* tetragonal Cd2HgSe4Zn (P-4m2): PET-MAD-S 1.6 (machine-learned potential) formation energy -0.65 eV per atom
* triclinic AgBrCl3In (P1): DFT-r2SCAN formation energy -1.04 eV per atom
* tetragonal Ni2PtW (I-4m2): DFT-r2SCAN formation energy -0.17 eV per atom
* tetragonal InV2 (I4/mmm): RPA@r²SCAN formation energy -0.02 eV per atom
* monoclinic Ag4Cd2S7SeSi2 (Pm): AM05 (remark: doubtful: it includes the strain energy of another functional's geometry) formation energy -0.40 eV per atom
* Ga7AlTe8 (P3m1): HSE06+D3(BJ) formation energy -0.40 eV per atom
* monoclinic Hg4Mg2S5Se (Cm): DFT-HSE06 formation energy -0.68 eV per atom
* tetragonal Hf3Se2 (I4/mmm): BEEF-vdW formation energy -0.90 eV per atom